Computed values

* aluminium nitride (AlN) (P6$_{3}$mc, hexagonal), ordered alloy with sulfur at a site fraction x = 1/8 on the nitrogen sublattice, wurtzite, charge-neutral Al$_{8}$N$_{7}$S supercell, space group P3m1, uniaxial tension along [0001], other stress components relaxed: DFT-r2SCAN (remark: run without spin, though a magnetic state lies lower at the highest stress) d(Al–N) of the most stretched bond at tensile strain ε = 0% 1.940 angstrom, d(Al–N) of the most stretched bond at tensile strain ε = 1% 1.954 angstrom, d(Al–N) of the most stretched bond at tensile strain ε = 2.5% 1.977 angstrom, d(Al–N) of the most stretched bond at tensile strain ε = 5% 2.024 angstrom, d(Al–N) of the most stretched bond at tensile strain ε = 7.5% 2.084 angstrom, d(Al–N) of the most stretched bond at tensile strain ε = 10% 2.179 angstrom